Cu(111) on PbWO4(101) (scheelite structure) was studied in r2SCAN+rVV10 with HSE06 band edges, where its Schottky barrier to the conduction band equals 1.98 eV.
Within r2SCAN+rVV10 with HSE06 band edges, ZrN(100) [Fm-3m] on CaSc2O4(001) [Pnma] (remark: this method failed a lab check: a barrier's change between two metals on one substrate) is found to have a Schottky barrier to the conduction band of 0.43 eV and a Schottky barrier to the valence band of 4.76 eV.
Within r2SCAN with HSE06 band edges, the NbH2–AlN(10-10) interface (remark: this method failed its lab check) is found to have a Schottky barrier to the conduction band of 2.45 eV and a Schottky barrier to the valence band of 3.15 eV.
Within r2SCAN with HSE06 band edges, the RhIn–Ga2AsP(001) interface (remark: this method failed its lab check) is found to have a Schottky barrier to the conduction band of 1.21 eV and a Schottky barrier to the valence band of 0.60 eV.
the HfAl3–GaAs(100) interface was studied in r2SCAN with HSE06 band edges (remark: this method failed its lab check), where its Schottky barrier to the conduction band equals 0.18 eV and its Schottky barrier to the valence band equals 1.05 eV.
Within r2SCAN+rVV10 with HSE06 band edges, SrMg(110) [Pm-3m] on PbTiO3(100) [P4mm] (remark: this method failed a lab check: a barrier's change between two metals on one substrate) is found to have a Schottky barrier to the conduction band of 0.20 eV and a Schottky barrier to the valence band of 2.66 eV.
monolayer GaS on Ag(110) was studied in r2SCAN+rVV10 with HSE06 band edges (remark: this method failed a lab check: a barrier's change between two contacts, against spectra), where its Schottky barrier to the conduction band equals 0.395 eV and its Schottky barrier to the valence band equals 2.88 eV.
Fd-3m SrPd2(100) on I41/amd TiO2(112) was studied in r2SCAN+rVV10 with HSE06 band edges (remark: this method failed a lab check: a barrier's change between two metals on one substrate), where its Schottky barrier to the conduction band equals 0.15 eV and its Schottky barrier to the valence band equals 3.44 eV.